DFT results

r²SCAN predicts that the (0001) surface plane of hcp elemental lithium (20.0 Å film) has an electronic density of states near the Fermi level (within about 0.2 eV) of 0.460 states/eV per atom.
PBEsol+D3 predicts that the (11-20) surface of Al2NP (P3m1) (5.2 Å film) has a theoretical lowest direct band-gap energy E_dir of 1.566 eV.
LDA predicts that GeSi4C (Imm2, orthorhombic) has an a of 3.562 Å, a b-axis length of 3.627 Å, a lattice constant c of 15.46 Å, a crystal density of 3.275 g cm⁻³, an average nearest-neighbor distance of 2.164 Å and a minimum distance between any two atoms of 2.014 Å.
GGA-PBE gives the (110) surface plane of ordered Hf0.5Zr0.5N (P4/mmm, tetragonal) (6.8 Å film) a specific surface energy of 1.4 J m-2.
HSE predicts that the (11-20) surface plane of ZrSiC2 (R3m, rhombohedral) (4.9 Å film) has a conduction band minimum below the vacuum level of 3.4 eV.
HSE gives the (11-20) surface plane of Mg3Hg2S4Se (R3m, rhombohedral) (8.2 Å film) a theoretical energy band gap of 2.4 eV.
r²SCAN gives Ni at the Cu position in C15 CuBe2 (1 in 8) an electronic density of states near the Fermi level (within about 0.4 eV) of 0.173 states/eV per atom.
r²SCAN predicts that Al at the Si position in ordered Ge0.8Si0.2 (R-3m, rhombohedral) (1 in 14) has an a of 3.975 Å, a lattice constant c of 48.78 Å, an average bond length at the dopant site (4 nearest neighbors) of 2.457 Å and a per-atom volume change ΔV/V_0 of 0.294 %.
GGA-PBEsol gives the (100) surface of CaAgNiP2 (I-4m2) (6.1 Å film) an electronic density of states near the Fermi level (within about 0.2 eV) of 0.417 states/eV per atom.
r²SCAN gives V3BiSb (R-3m) an electronic density of states near the Fermi level (within about 0.4 eV) of 0.820 states/eV per atom.
GGA-PBEsol predicts that the (100) surface of HfNF (Pmn21) (5.0 Å film) has a conduction band minimum below the vacuum level of 3.7 eV.
RPBE gives SnMg2SiO6 (R3, rhombohedral) (remark: doubtful: it includes the strain energy of another functional's geometry) a ΔE_f of -2.1 eV per atom.
PET-OMat-S (machine-learned potential) predicts that Cl at the Se position (site 1 of 2) in Ga2Na2Se3 (C2/m, monoclinic) (1 in 12) has a substitution energy E_sub of -0.3 eV.
GGA-PBE gives Cd5MgSSe2Te3 (Cm, monoclinic) a mean bond length at the Cd site for 4-fold coordination of 2.754 Å and a mean bond length at the Mg site for 4-fold coordination of 2.732 Å.
PBE+D3(BJ) gives a sheet of SnBeS2 (Cm) (1 layer) a theoretical energy band gap of 1.6 eV.
HSE06@PBE predicts that the (10-10) surface of wurtzite BP (P63mc) (11.0 Å film) has a theoretical energy band gap of 1.3 eV. Measurements on bulk BP (zinc blende, F-43m) find a band gap of 2.0 eV.
GGA-PBEsol predicts that a slab cut parallel to the (0001) plane of Rh3Si2 (about 10 Å thick, with Co for the outermost Rh) has an average nearest-neighbor distance of 2.354 Å, a thickness between the outermost atoms of 7.665 Å and a shortest interatomic distance between a substituted site and the remainder of the film of 2.300 Å.
r2SCAN+D3(BJ) predicts that a two-dimensional (2D) nanosheet of MgAl2H8 (magnesium aluminium hydride) (P-3m1, trigonal) (3 layers) has an ionization potential of 8.1 eV.
GGA-PBEsol predicts that Zn4BeMgSe6 (P3m1, trigonal) has a theoretical largest energy gap near the Fermi level of 1.546 eV and a theoretical HOMO-LUMO energy gap ΔE_HL of 1.546 eV.
WC predicts that neutral antisite Zr on the Ti sublattice in Ti2ZrN3 (P-3m1, trigonal) (24-atom cell, from the pure elements) (remark: doubtful: it includes the strain energy of another functional's geometry) has a formation energy of 0.1 eV.
r²SCAN predicts that Y at the Zr position in ordered Hf0.75Zr0.25O2 (P-42m, tetragonal) (1 in 4) has a substitution energy E_sub of 2.6 eV.
GGA-PBEsol predicts that the (100) surface of Au3In (Pmmn) (4.7 Å film) has an average nearest-neighbor distance of 2.904 Å, a film thickness measured between the outermost atomic centers of 2.498 Å and a minimum distance between any two atoms of 2.865 Å.
revTPSS gives the neutral Co vacancy in CsCl-type cobalt monoaluminide (32-atom cell) an electronic density of states near the Fermi level (within about 0.4 eV) of 0.409 states/eV per atom.
GGA-PBEsol gives the (10-10) surface plane of h-zirconium ruthenium phosphide (P-62m, hexagonal) (16.7 Å film) a work function Φ of 3.6 eV.